Calculated properties

Q: What does r2SCAN+SOC give for sulfur on the nitrogen site in In<sub>2</sub>Ga<sub>2</sub>NSb<sub>3</sub> [C2, #5] (1 in 4) (remark: doubtful: it includes the strain energy of another functional's geometry)?
A: The energy of substitution is -1.1 eV.

Task: estimate the DFT-PBEsol result for the (001) ScFe<sub>4</sub>Si<sub>2</sub> surface [P4<sub>2</sub>/mnm, #136] (3.7 Å film).
Answer: density of electronic states g(E) within roughly 0.2 eV on either side of the Fermi level 1.165 states/eV per atom, spin polarization around the Fermi energy -29.77 % and maximum site-projected spin moment 2.120 μB

Task: estimate the DFT-r2SCAN result for Na<sub>3</sub>VBr<sub>6</sub> [C2, #5].
Answer: maximum site-projected spin moment 1.926 μB

Task: estimate the PBEsol+DMFT result for titanium on the manganese site (next to 4 Mn and 4 Sn) in Mn<sub>2</sub>CoSn [F-43m, #216] (1 in 16).
Answer: maximum long-time d-shell magnetic moment in the paramagnetic phase 3.575 μB and max. instantaneous d moment 3.721 μB

Q: What does MS1 give for Ga<sub>4</sub>Bi<sub>3</sub>SbS<sub>8</sub> [R-3m, #166]?
A: The theoretical energy gap is 0.0 eV.

Q: What does r2SCAN+rVV10 give for WMo<sub>2</sub>Se<sub>3</sub>Te<sub>3</sub> [Cm, #8] (remark: doubtful: it includes the strain energy of another functional's geometry)?
A: The formation energy from the elements is -0.4 eV/atom.

Task: estimate the SevenNet-0 (machine-learned potential) result for arsenic on the nitrogen site (site 3 of 4) in InAl<sub>2</sub>N<sub>2</sub>P [Cm, #8] (1 in 12).
Answer: energy of substitution 1.4 eV

Q: What does DFT-r2SCAN give for bismuth on the strontium site in Sr<sub>2</sub>MgTeO<sub>6</sub> [C2/m, #12] (1 in 6)?
A: The unit cell dimension a is 9.810 Å, the b is 5.652 Å, the lattice parameter c is 5.707 Å, the average nearest-neighbor distance at the 12-coordinate dopant site is 2.842 Å and the per-atom volume change ΔV/V<sub>0</sub> is 3.287 %.

Q: What does optPBE-vdW give for vanadium on the zinc site in rock-salt ZnO (3.7% V) (remark: doubtful: the moment doesn't fit the electron count, so bands are partly filled on this k-mesh)?
A: The total magnetic moment per cell is 2.335 μB and the maximum site-projected spin moment is 2.131 μB.

Q: What does DFT-HSE06 give for Cd substituting for Mg (8-fold site) in Mg5Au3 [P63/mcm] (1 in 20) (remark: doubtful)?
A: The density of electronic states g(E) within roughly 0.4 eV on either side of the Fermi level is 0.287 states/eV per atom.

Task: estimate the DFT-PBEsol result for Co substituting for Ni in ZrNi4In [F-43m] (1 in 16).
Answer: energy of substitution 0.3 eV

Q: What does r2SCAN+SOC give for a neutral palladium vacancy (next to 3 Ag, 6 Pd and 5 Sc) in Sc<sub>3</sub>Pd<sub>4</sub>Ag [R-3m, #166] (32-atom cell)?
A: The density of electronic states g(E) within roughly 0.4 eV on either side of the Fermi level is 0.563 states/eV per atom.

Q: What does DFT-PBEsol give for the (001) Ti<sub>2</sub>Pt<sub>3</sub> surface [Cmcm, #63] (4.6 Å film)?
A: The work function is 4.6 eV.

Task: estimate the TM result for the (010) CrIrNi surface [P2<sub>1</sub>/m, #11] (6.2 Å film) (remark: doubtful: it includes the strain energy of another functional's geometry).
Answer: surface energy per unit area 3.0 J/m2

Q: What does DFT-r2SCAN give for phosphorus on the nitrogen site (next to 4 Ge) in HfGe<sub>5</sub>N<sub>8</sub> [R-3m, #166] (1 in 16)?
A: The theoretical largest gap near E<sub>F</sub> is 0.605 eV and the theoretical energy of the lowest unoccupied state relative to the highest occupied state is 0.605 eV.

Task: estimate the DFT-r2SCAN result for NaInO<sub>2</sub> [R-3m, #166].
Answer: average volume per atom 12 Å3/atom

Task: estimate the SevenNet-l3i5 (machine-learned potential) result for Ta4Ga2N [Pbam].
Answer: formation energy from the elements -0.5 eV/atom

Q: What does WC give for the (10-11) surface of α-Ti [P63/mmc] (19.8 Å film) (remark: doubtful: it includes the strain energy of another functional's geometry)?
A: The surface energy per unit area is 2.1 J/m2.
In the lab, Ti (P63/mmc) shows a mean surface energy of 1.7 J/m².

Q: What does DFT-HSE06 give for Sc<sub>2</sub>AlN<sub>3</sub> [P2<sub>1</sub>/m, #11]?
A: The theoretical E<sub>g</sub>^dir is 1.502 eV.

Task: estimate the optB88-vdW result for neutral hydrogen at an interstitial site in Hf<sub>6</sub>Al<sub>2</sub>N [Fm-3m, #225] (36-atom cell, from the pure elements) (remark: doubtful: it includes the strain energy of another functional's geometry).
Answer: formation energy -0.4 eV

Task: estimate the DFT-PBEsol result for Cd<sub>6</sub>TeS<sub>4</sub>Se [Cm, #8].
Answer: average volume per atom 27 Å3/atom

Task: estimate the rVV10 result for V<sub>2</sub>NbMoTe<sub>8</sub> [Pmm2, #25].
Answer: theoretical energy gap 0.0 eV

Task: estimate the HSE12s result for the (100) CoPt surface [P4/nmm, #129] (10.7 Å film) (remark: doubtful: the cells may be in different spin or electronic states, so their differences needn't come from the stated change).
Answer: magnetization M 1.3 μB/atom

Q: What does DFT-PBEsol give for neutral nitrogen at an interstitial site in CaPdIn [P31m, #157] (27-atom cell, from the pure elements)?
A: The formation energy is 0.5 eV.

Task: estimate the rVV10 result for a sheet of Ti2ZrMoTe8 [P2/m] (2 layers) (remark: not the ground state).
Answer: magnetization M 0.1 μB/atom

Q: What does DFT (LDA) give for a neutral N interstitial in SrMg3Ag2 [P6/mmm] (36-atom cell)?
A: The density of electronic states g(E) within roughly 0.4 eV on either side of the Fermi level is 0.465 states/eV per atom.

Task: estimate the r2SCAN+D3(BJ) result for a 2D sheet of ordered Zr<sub>0.6</sub>Ti<sub>0.4</sub>S<sub>2</sub> [C2/m, #12] (2 layers) (remark: doubtful).
Answer: average electron effective mass 0.75 m_0

Q: What does DFT-PBEsol give for AuCu<sub>5</sub> [P-62m, #189]?
A: The formation energy from the elements is 0.0 eV/atom.

Task: estimate the DFT-PBEsol result for the (110) CrFeSb<sub>4</sub> surface [P2/m, #10] (8.3 Å film).
Answer: theoretical energy gap 0.0 eV

Task: estimate the BEEF-vdW result for CoPdNi<sub>4</sub> [C2/m, #12].
Answer: density of electronic states g(E) within roughly 0.4 eV on either side of the Fermi level 1.333 states/eV per atom, spin polarization around the Fermi energy -71.07 % and maximum site-projected spin moment 1.803 μB

Q: What does PET-OMat-S (machine-learned potential) give for Ge substituting for Bi (site 1 of 2) in SiBi4Se7 [P-3m1] (1 in 12) (remark: doubtful: it includes the strain energy of another functional's geometry)?
A: The energy of substitution is 0.2 eV.

Task: estimate the r2SCAN+SOC result for a neutral lanthanum vacancy in La<sub>2</sub>Zn<sub>5</sub>Al<sub>3</sub> [P-4m2, #115] (40-atom cell, from the pure elements).
Answer: formation energy 4.2 eV